Calculated properties

Formula; System; Functional; Remark; Electron affinity (EA) [eV]
GaTe; sheet; r²SCAN; -; 3.71
SbOBr; sheet; r²SCAN; -; 4.72
CdI2 (cadmium diiodide); two-dimensional (2D) nanosheet, +3% in-plane biaxial strain; HSE06@PBE; -; 3.55
BiSbSeTe2; sheet; HSE; doubtful; 4.51
ordered InSe0.75S0.25; two-dimensional (2D) nanosheet; GGA-PBE; doubtful; 4.53
HfSe2; sheet; revPBE; -; 4.83
WTe2 (tungsten(IV) telluride); two-dimensional (2D) nanosheet; PBE0@PBE; -; 2.83
CrGeTe3; sheet, on the lattice of CrSiTe3; DFT-LDA; -; 4.86
Al5InTe3Se3; two-dimensional (2D) nanosheet, +2% in-plane biaxial strain; GGA-PBEsol; doubtful; 3.83
In3GaSe3S; sheet, +1.5% biaxial strain in its plane; GGA-PBE; -; 4.47
TiS2 (titanium disulphide); two-dimensional (2D) nanosheet, constrained to the TiSe2 lattice; DFT-LDA; -; 5.90
SbP (antimony monophosphide); two-dimensional (2D) nanosheet; GGA-PBE; -; 3.68
InSbSTe2; two-dimensional (2D) nanosheet, constrained to the BiSbSTe2 lattice; r²SCAN; doubtful; 5.11
ordered In0.75Ga0.25S; two-dimensional (2D) nanosheet; GGA-PBE; doubtful; 4.69
Sc2As2SeS3Te2; sheet, on the lattice of Sc2Sb2SeS3Te2; HSE; doubtful; 4.84
SnSe; sheet, +1.5% biaxial strain in its plane; HSE06@PBE; -; 3.39
ordered Hf0.75Zr0.25S0.25Se1.75; two-dimensional (2D) nanosheet; BLYP; -; 4.79
Ge2PBr; two-dimensional (2D) nanosheet; HSE; -; 4.12
ordered Sb2S0.5Se2.5; two-dimensional (2D) nanosheet; rVV10; -; 4.93
Hf2ZrS3Se3; two-dimensional (2D) nanosheet, +1% uniaxial strain along the shortest lattice vector; GGA-PBE; -; 5.11
HfS3 (hafnium trisulphide); two-dimensional (2D) nanosheet; HSEsol; -; 4.67
NbMo2ReS8; two-dimensional (2D) nanosheet, +1% in-plane biaxial strain; HSE; -; 4.47
ordered GeS0.5Se0.5; two-dimensional (2D) nanosheet; DFT-LDA; -; 3.49
ordered InTe0.25Se0.625S0.125; two-dimensional (2D) nanosheet; PBE+rVV10L; -; 4.22
VSeTe; two-dimensional (2D) nanosheet, constrained to the MoSeTe lattice; HSEsol; doubtful; 4.46
LaYGeI2; two-dimensional (2D) nanosheet; HSE03; doubtful; 4.22
Sr3SnO4; two-dimensional (2D) nanosheet; SCAN; doubtful; 2.34
Sn2ZrPtS4Se4; two-dimensional (2D) nanosheet, εyy = +3%, other strain components zero, y in-plane and ⊥ shortest lattice vector; PBE0@PBE; -; 5.15
BiSbS3; two-dimensional (2D) nanosheet, -1.6% in-plane biaxial strain; DFT-LDA; doubtful; 5.24
ordered W0.5Mo0.5STe; two-dimensional (2D) nanosheet, +1.2% in-plane biaxial strain; rev-vdW-DF2; -; 4.04
NbReS4; two-dimensional (2D) nanosheet; r²SCAN+SOC; -; 4.69
ordered Sn0.5Ge0.5S; two-dimensional (2D) nanosheet, uniaxially strained in-plane by +0.75%, normal to a shortest lattice vector; DFT-LDA; -; 4.16